Computed values

At the r2SCAN level, a Se dopant on a S site (Se$_{S}$) (site 3 of 3) in monoclinic platinum sesquisulfide (space group #12) (1 of 18 replaced) (remark: doubtful: it includes the strain energy of another functional's geometry) shows a substitution energy of 0.10 eV.
At the HSE06 level, Y substituting for Zr in ZrV2O7 (space group Pa-3) (1 in 4) shows a substitution energy of 3.14 eV.
According to r²SCAN+rVV10, a Fe dopant on an Al site (Fe$_{Al}$) in tetragonal Ta$_2$MoAlN$_2$ (space group #129) (1 of 8 replaced) (remark: doubtful: it includes the strain energy of another functional's geometry) has a substitution energy of -0.42 eV.
According to PBEsol, a Ba dopant on a La site (Ba$_{La}$) in monoclinic La$_2$AgF$_8$ (space group #12) (1 of 6 replaced) has a substitution energy of 3.93 eV.
According to r2SCAN, a Pb dopant on a Sn site (Pb$_{Sn}$) in orthorhombic CuSbSnS$_4$ (space group #74) (1 of 4 replaced) has a substitution energy of 0.40 eV.
At the HSE06 level, a Hg dopant on an Al site (Hg$_{Al}$) in tetragonal SrRhAl$_4$Si$_2$ (space group #123) (1 of 16 replaced) shows a substitution energy of 1.06 eV.
At the PET-OMAD-S+D3(BJ) (machine-learned potential) level, an As dopant on a Cu site (As$_{Cu}$) in chalcostibite copper antimony disulfide (space group #62) (1 of 8 replaced) (remark: doubtful: it relaxed to a cell whose proportions differ from the given one's by over 8%) shows a substitution energy of 2.15 eV.
According to LDA, a Sc dopant on a Ti site (Sc$_{Ti}$) (next to 3 In, 8 Pd and 3 Ti) in trigonal Ti$_2$Pd$_3$In (space group #164) (1 of 12 replaced) (remark: doubtful: it includes the strain energy of another functional's geometry) has a substitution energy of -0.89 eV.
At the PET-OMat-S (machine-learned potential) level, an I dopant on a Se site (I$_{Se}$) (next to 4 Cd) in trigonal Cd$_3$Hg$_3$S$_4$Se$_2$ (space group #156) (1 of 6 replaced) shows a substitution energy of 0.22 eV.
According to HSE06, a Li dopant on a Mg site (Li$_{Mg}$) in monoclinic Mg$_4$LaZn$_8$ (space group #12) (1 of 8 replaced) has a substitution energy of -0.09 eV.
At the MACE-MPA-0+D3(BJ) (machine-learned potential) level, a Bi dopant on a Se site (Bi$_{Se}$) in tetragonal CdZn$_2$SSe$_2$ (space group #119) (1 of 10 replaced) shows a substitution energy of 2.40 eV.
According to rVV10, a Te dopant on a Br site (Te$_{Br}$) in monoclinic HPbSeBr (space group #12) (1 of 6 replaced) has a substitution energy of 2.34 eV.
According to HSE06, a Co dopant on a Zn site (Co$_{Zn}$) in chalcopyrite zinc tin arsenide (1 of 10 replaced) (remark: doubtful: it includes the strain energy of another functional's geometry) has a substitution energy of 0.26 eV.
At the HSE06 level, a Cr dopant on a Pt site (Cr$_{Pt}$) in triclinic CuPtF$_6$ (space group #2) (1 of 6 replaced) shows a substitution energy of -5.62 eV.
According to r²SCAN+D3(BJ)-ATM, C substituting for N in TiTaN (space group P3m1) (1 in 9) has a substitution energy of 1.49 eV.
At the PET-OMAD-S (machine-learned potential) level, an Au dopant on an Ir site (Au$_{Ir}$) in tetragonal Mg$_4$IrZn (space group #87) (1 of 10 replaced) shows a substitution energy of -0.13 eV.
At the HSE06 level, Ti substituting for Nb in beta-Nb2C (space group P-31m) (1 in 18) shows a substitution energy of 0.04 eV.
According to MS1, an Ir dopant on a Si site (Ir$_{Si}$) (4-fold site) in hexagonal BaSi$_4$O$_9$ (space group #188) (1 of 8 replaced) (remark: doubtful: it includes the strain energy of another functional's geometry) has a substitution energy of 9.17 eV.
At the r2SCAN level, a Gd dopant on a vanadium site (Gd$_{V}$) in hexagonal vanadium diboride (1 of 8 replaced) (remark: doubtful) shows a substitution energy of 2.78 eV.
According to SevenNet-0 (machine-learned potential), Ga substituting for Cd in CdO (space group Fm-3m) (1 in 16) has a substitution energy of -1.09 eV.
According to PBEsol, a Sn dopant on an Al site (Sn$_{Al}$) in cubic RhCuAl$_2$ (space group #225) (1 of 16 replaced) has a substitution energy of 1.44 eV.
According to HSE06, an Y dopant on a Sc site (Y$_{Sc}$) in tetragonal MgScNO (space group #123) (1 of 8 replaced) has a substitution energy of 1.08 eV.
At the WC level, a Hg dopant on a Zn site (Hg$_{Zn}$) in orthorhombic ordered Mg$_{0.25}$Cd$_{0.25}$Zn$_{0.5}$O (space group #25) (1 of 8 replaced) (remark: doubtful: it includes the strain energy of another functional's geometry) shows a substitution energy of 2.53 eV.
At the r²SCAN+rVV10 level, a Co dopant on an As site (Co$_{As}$) in cubic silver arsenate (space group #218) (1 of 4 replaced) shows a substitution energy of 2.80 eV.
At the HSE06 level, a B dopant on a C site (B$_{C}$) in hexagonal Zr$_2$AuC (space group #194) (1 of 8 replaced) (remark: doubtful: it includes the strain energy of another functional's geometry) shows a substitution energy of 0.93 eV.
At the r2SCAN level, Li substituting for Sc in Sc2C (space group P-3m1) (1 in 18) shows a substitution energy of 1.47 eV.
According to r2SCAN, a Hg dopant on an In site (Hg$_{In}$) (site 2 of 4) in trigonal In$_4$Ga$_2$AsSb$_5$ (space group #156) (1 of 12 replaced) has a substitution energy of 0.89 eV.
According to HSE06, a Ge dopant on a Sn site (Ge$_{Sn}$) (6-fold site) in orthorhombic CaSn$_2$O$_4$ (space group #74) (1 of 8 replaced) has a substitution energy of 0.06 eV.
According to r²SCAN+SOC, a Ge dopant on a Sb site (Ge$_{Sb}$) in cubic La$_3$Sb (space group #221) (1 of 8 replaced) (remark: doubtful: it includes the strain energy of another functional's geometry) has a substitution energy of 1.13 eV.
At the PBEsol level, Zn substituting for Ag in SrAgSi (space group I-4m2) (1 in 10) shows a substitution energy of -0.16 eV.
At the PBEsol level, a Ba dopant on a Sr site (Ba$_{Sr}$) in trigonal ordered Sr$_{0.5}$Ca$_{0.5}$AuSn (space group #164) (1 of 6 replaced) shows a substitution energy of -0.03 eV.
According to MACE-MPA-0 (machine-learned potential), As substituting for Sb in Ca3NSb (space group P63/mmc) (1 in 6) has a substitution energy of 0.38 eV.